Calculated properties

Ti4MoBi (C2/m) was studied in HSEsol, where its electronic density of states near the Fermi level (within about 0.2 eV) equals 0.397 states/eV per atom. The (100) facet of tetragonal HfNiSi₂ (P4/nmm, #129) (3.7 Å film) was studied in DFT (PBEsol) (remark: doubtful), where its electronic density of states near the Fermi level (within about 0.2 eV) equals 0.643 states/eV per atom. A slab model of the (001) surface of Ba₃Ag₂Sn₂ (about 8 Å thick (on the ordered crystal's own axes), with Pb for the outermost Sn) was studied in HSEsol, where its electronic density of states near the Fermi level (within about 0.2 eV) equals 0.726 states/eV per atom. Within HISS, a (100) film of Fe2Pt2Ni5 (about 12 Å thick (on the ordered crystal's own axes), with Mn for the outermost Ni) is found to have an electronic density of states near the Fermi level (within about 0.2 eV) of 0.280 states/eV per atom, a DOS spin polarization near EF of -18.09 % and a largest on-site spin moment of 4.221 μ_B. Within HSE06 hybrid DFT, the (110) facet of cubic MgAuSb (F4̄3m, #216) (13.7 Å film) is found to have an electronic density of states near the Fermi level (within about 0.2 eV) of 0.118 states/eV per atom. The (100) facet of orthorhombic Mg₂ScSn₃ (Cmmm, #65) (9.0 Å film) was studied in HSE06 hybrid DFT, where its electronic density of states near the Fermi level (within about 0.2 eV) equals 0.440 states/eV per atom. Within DFT (PBEsol), hexagonal TaCrB₄ (P6/mmm, #191) is found to have an electronic density of states near the Fermi level (within about 0.2 eV) of 0.476 states/eV per atom, a DOS spin polarization near EF of 41.30 % and a largest on-site spin moment of 1.648 μ_B. A (001) film of Au2Al (about 11 Å thick, with Cu for the outermost Au) was studied in HSE06 hybrid DFT, where its electronic density of states near the Fermi level (within about 0.2 eV) equals 0.210 states/eV per atom. Within r2SCAN meta-GGA, a slab model of the (101̄0) surface of Ti₄Ir₃ (about 13 Å thick, with Zr for the outermost Ti) is found to have an electronic density of states near the Fermi level (within about 0.2 eV) of 0.735 states/eV per atom. Within r²SCAN+SOC, tetragonal Ta₅Rh₄Pd (P4/mmm, #123) is found to have an electronic density of states near the Fermi level (within about 0.2 eV) of 0.728 states/eV per atom. hexagonal ZrPdSi (P6̄2m, #189) was studied in r2SCAN meta-GGA, where its electronic density of states near the Fermi level (within about 0.2 eV) equals 0.403 states/eV per atom. The (100) surface of CaIrNiP2 (I-4m2) (3.9 Å film) was studied in optB88-vdW, where its electronic density of states near the Fermi level (within about 0.2 eV) equals 0.666 states/eV per atom. Hf2ZrC2N (P3m1) was studied in DFT-LDA, where its electronic density of states near the Fermi level (within about 0.2 eV) equals 0.169 states/eV per atom. orthorhombic Ti₂VSi₃ (Amm2, #38) was studied in TASK, where its electronic density of states near the Fermi level (within about 0.2 eV) equals 0.495 states/eV per atom. The (100) surface of Cu8Si (I4/mmm) (7.5 Å film) was studied in DFT (PBEsol), where its electronic density of states near the Fermi level (within about 0.2 eV) equals 0.362 states/eV per atom. A slab model of the (100) surface of HfVGa (about 9 Å thick (on the ordered crystal's own axes), with Al for the outermost Ga) was studied in r2SCAN meta-GGA, where its electronic density of states near the Fermi level (within about 0.2 eV) equals 0.946 states/eV per atom.